| compound | space group | theory | density of states N(E) averaged over approximately EF ± 0.4 eV [states/eV per atom] | spin polarization near the Fermi level [%] | largest normal-mode wavenumber at the simulation cell's Brillouin-zone center [cm-1] | maximum atom-resolved spin moment [μ_B] | mixing enthalpy with respect to Pm3̄m FePt₃ and Pm3̄m FePd₃ [meV/atom] |
|---|---|---|---|---|---|---|---|
| tetragonal Fe2 Pd5 Pt1 | I4/mmm | r²SCAN | 0.714 | -43.26 | 253.2 | 3.572 | -8.926 |